Calculated properties

We ran r²SCAN+rVV10 on W(110) on TiO2-ended SrTiO3(001) (cubic perovskite structure) (remark: this method failed a lab check: a work of adhesion's change between two substrates) and found that its work of separation is 2.17 J m-2, its adhesion work (no more than twice the surface energy of the metal) is 2.17 J m-2 and its wetting angle θ is 116 °.
When a Ca (001)/TiN (110) stack is calculated with r²SCAN+rVV10, the work of separation is 2.51 J m-2, the adhesion work (no more than twice the surface energy of the metal) is 1.10 J m-2, the wetting angle θ is 0 ° and the interfacial distance is 1.88 angstrom.